DFT results

| Compound | Symmetry | Case | Method | Result |
|---|---|---|---|---|
| TiSiO4 | No. 65 | - | GGA-PBE | lattice constant a 6.294 Å; lattice constant b 6.360 Å; lattice constant c 2.802 Å; density 4.143 g/cm³; mean distance to the nearest neighbour 1.840 Å; shortest distance between two atoms 1.819 Å |
| SnSi7 | No. 38 | neutral Sn vacancy defect, Sn-rich case, periodic cell with 32 atoms | GGA-PBEsol | formation energy 2.29 eV |
| Pb3CdS4 | R-3m | (11-20) surface, 6.1 Å film | HSE | calculated smallest direct gap 1.005 eV |
| InGa2AlP4 | No. 39 | - | PET-OMat-S (machine-learned potential) | energy of mixing from Ga3AlP4 and In3AlP4 in the Pmm2 structure 6.254 meV/atom |
| NaLi3I4 | No. 221 | - | SevenNet-0 (machine-learned potential) | volume 29.3 Å³/atom |
| Cs2PtC2 | P-3m1 | (11-20) surface, 11.5 Å film | PBE0@PBE | calculated band gap 2.27 eV |
| HfTiO4 | No. 31 | (100) slab, 7.8 Å thick film | GGA-PBE | ionization potential 7.37 eV |
| HfTa2C3 | No. 139 | (001) slab, 13.5 Å thick film | r2SCAN+SOC | density of states within about 0.2 eV of the Fermi level 0.304 states/eV per atom |